Simulation summary

When the (101) surface of Mg4TiN4 (space group P-1) is calculated with r²SCAN, the surface energy is 1.68 J/m².

When dilute-limit O incorporation in Hf2BN (space group Cmcm, No. 63) is calculated with PBEsol, the heat of solution of O on N's site is -4.37 eV, the heat of solution of O on N's site at saturation is 0.88 eV and the change of volume by one atom of O on N's site is 0.3 Å³.

When CoFe2B2 (space group Cmmm, No. 65) is calculated with r²SCAN, the shear modulus is 146 GPa and the Young's modulus is 352 GPa.

We ran RPBE on the (010) face of Al3La2Si (space group Pmm2, No. 25) (remark: on the La side of (010), with the saddle 1.22 eV below the gas) and found that its barrier to splitting gaseous CO in RPBE is 0.00 eV.

We ran r²SCAN on the (211) surface of Lu2Mn2O7 (space group Fd-3m) and found that its surface energy is 1.98 J/m².

We ran r²SCAN on MgNbPt2 (space group P4/mmm) and found that its formation energy is -0.81 eV per atom.

When tin selenohypodiphosphate (Sn2P2Se6) (space group Pc, No. 7) is calculated with r2SCAN+rVV10, the bulk modulus is 22 GPa.

We ran HSE06 on Bi7NbSi8O28 (space group P1) and found that its computed band gap is 1.94 eV.

We ran r2SCAN+rVV10 on OsAc2O6 (space group P2_1/c, No. 14) and found that its largest atomic moment is 0.81 μB, its magnetisation is 0.00 T and its lead of parallel spins over the best other order is -5 meV per magnetic atom.

When the (010) face of lithium cadmium vanadate (LiCdVO4) (space group Cmcm, No. 63) is calculated with r2SCAN+U, the surface energy is 0.59 J/m².

When the (110) face of V2HfO6 (space group Pbcn, No. 60) (on: cation) is calculated with r2SCAN+U, the adsorption energy of CO on a metal or metalloid ion is -0.73 eV, the adsorption energy of H2O on a metal or metalloid ion is -1.41 eV and the adsorption energy of CO on a metal or metalloid ion less that of H2O is 0.69 eV.

When RuSn8Pt7S8 (space group P1, No. 1) is calculated with r²SCAN, the magnetic moment is 0.00 μB per atom.

We ran r²SCAN on Zr6GaN4 (space group P6_3/mmc, No. 194) and found that its volume is 14.6 Å³ per atom.

We ran r2SCANh on W2VAlO8 (space group P2/c, No. 13) and found that its volume is 10.2 Å³ per atom.

When Pt2Te3 (space group R-3m, No. 166) is calculated with rev-vdW-DF2, the density is 10.61 g/cm³, the energy above competing phases is -2 meV/atom and the states at Fermi level is 0.29 per eV per atom.

When the (021) face of FeBe15O16 (space group Cm, No. 8) is calculated with r²SCAN, the surface energy is 1.35 J/m².

When β-germanium(IV) sulfide is calculated with DD-r2SCANH with spin-orbit coupling, the computed band gap is 4.19 eV. In the lab, GeS2 (phase not stated) shows a band gap of 3.4 eV.

When Ga2Ta3Zr2Ge2 (space group P2_1/c, No. 14) is calculated with r²SCAN, the cohesive energy is 6.06 eV/atom and the states at Fermi level is 0.326 per eV per atom.

We ran r2SCAN+D4 on SbTeSe (space group C2/m, No. 12) and found that its volume is 30.8 Å³ per atom.

When MoCd7Hg8Te8S8 (space group P1, No. 1) is calculated with r2SCAN+rVV10, the volume is 29.5 Å³ per atom.

When Sc2Dy3Se7 (space group C2/m, No. 12) is calculated with r²SCAN, the density is 6.48 g/cm³, the energy above competing phases is 21 meV/atom and the states at Fermi level is 0.14 per eV per atom.

We ran r2SCAN+rVV10 on the (11-20) face of CoRa4O6 (space group R-3c, No. 167) (NSP calculation) and found that its surface energy is 0.78 J/m².

We ran r²SCAN on the (103) face of Nb3C2 (space group Fddd, No. 70) and found that its work function is 3.81 eV.

When Cu2MgY2 (space group P4/mbm, No. 127) is calculated with r²SCAN, the density is 5.07 g/cm³, the energy above competing phases is -12 meV/atom, the cohesive energy is 3.79 eV/atom and the states at Fermi level is 1.08 per eV per atom.